Simulation summary

| Compound | System | Functional | Remark | Result |
|---|---|---|---|---|
| freestanding HfO2 membrane with (001) faces and 6 cation layers, derived from the antipolar orthorhombic Pbca polymorph | Miller indices referred to a 10.0 × 5.2 × 5.0 Å cell, 5 H2O adsorbed per 52 Å² surface cell on each side | r²SCAN on r²SCAN+rVV10 geometries | the same calculation in r2SCAN+rVV10 missed its lab check; the bare film is only metastable | energy change from the bare film (per H2O taken up, negative if favorable) -1.408 eV |
| unsupported 6-cation-layer (100) slab cleaved from ferroelectric o-Hf0.5Zr0.5O2 (Pca21) | polar axis: c, ordering: alternate Hf and Zr planes, adsorbate loading per face: 2 HF per 26 Å² | HSE06 on r²SCAN+rVV10 geometries | not checked against measurements; the bare film is only metastable | energy change from the bare film (per HF taken up, negative if favorable) -1.795 eV |
| a free-standing (111) film of 5 cation layers cut from cubic (Fm-3m) ZrO2 | with 2 × (O replaced by 2 F) on each face per 45 Å² cell | r²SCAN on r²SCAN+rVV10 geometries | not checked against measurements; the film left that phase as it relaxed, and what it became depends on the search; the bare film was held to its symmetry | energy change from the bare film (per O replaced by 2 F, taking up HF and giving off H2O, negative if favorable) -2.427 eV |